Simulation summary

Crystal, Symmetry, System, Theory, Remark, Result
orthorhombic Hf₂ZrTiO₈, Cmm2, "+2.4% equibiaxial strain in (001), other strain components zero", r2SCAN, -, mean distance to the nearest neighbour 2.047 Å; shortest distance from Hf to its first shell of neighbours 2.089 Å; longest distance from Hf to its first shell of neighbours 2.150 Å
tetragonal HfTaMo₂, P4/mmm, -, PBEsol, -, lowest optical phonon at the zone centre (negative if imaginary) 92.40 cm⁻¹; resistivity from phonons at 300 K (in the basal plane) 12.88 μΩ cm; resistivity from phonons at 300 K (along c) 13.40 μΩ cm; electron-phonon coupling constant λ 0.746; electrons' mean free path at 300 K 4.812 nm
Al5N2As3, R3m, -, PBEsol, without LO-TO splitting, highest zone-center phonon frequency 668 cm⁻¹
orthorhombic KCuTe, Cmcm, -, HSE06, doubtful: the cell isn't fully relaxed, calculated smallest direct gap 3.129 eV; hole mass (harmonic mean over directions) 1.043 m_e
VHfCN, I-4m2, -, HISS, -, calculated band gap 0.00 eV
rhombohedral AlTe, R-3m, initial symmetry R-3m, LDA, doubtful: it includes the strain energy of another functional's geometry, energy relative to the R3m structure 3.42 meV/atom
tetragonal KLi₂SeCl, I4mm, -, LDA, -, hole mass (harmonic mean over directions) 1.249 m_e
tetragonal Hf₃TaC₄, I4/mmm, -, WC, -, density of states within about 0.2 eV of the Fermi level 0.203 states/eV per atom
orthorhombic GaAlBAs₃, Imm2, -, PBEsol+D3(BJ)-ATM, -, longitudinal speed of sound in a polycrystal 5.752 km/s; transverse speed of sound in a polycrystal 3.304 km/s; elastic Debye temperature 409.4 K
tetragonal Ti₂Al, I4/mmm, -, r2SCAN, -, "resistivity times mean free path, ρλ (in the basal plane) 11.28 10⁻¹⁶ Ω m²; resistivity times mean free path, ρλ (along c) 75.65 10⁻¹⁶ Ω m²"
orthorhombic TaTi₃CN, Imm2, -, r²SCAN+SOC, -, volume 13.2 Å³ per atom
trigonal Ga₂AlBSb₄, P3m1, -, PBEsol, -, elastic constant C33 140.8 GPa; elastic constant C44 27.80 GPa; Poisson's ratio (Hill average) 0.260; Vickers hardness (empirical estimate) 5.099 GPa; longitudinal speed of sound in a polycrystal 4.422 km/s; transverse speed of sound in a polycrystal 2.518 km/s
MoSi2-type Au₂Al, -, (110) plane strained biaxially by +1%, r2SCAN, -, volume 16.5 Å³ per atom
orthorhombic Pb₂Sn₂Se₂STe, Pmmm, -, PBEsol, doubtful: the cell and its end members may not have kept one structure, energy of mixing from Pb2Sn2Se3Te and Pb2Sn2S3Te in the Pmmm structure 0.604 meV/atom
rhombohedral In₄Ga₃P₇, R3m, lattice parameters set to In₄Ga₃As₇ values, r2SCAN, -, calculated band gap 0.50 eV
rhombohedral CaIn₂PbI₆, R3, -, AK13, -, calculated band gap 3.29 eV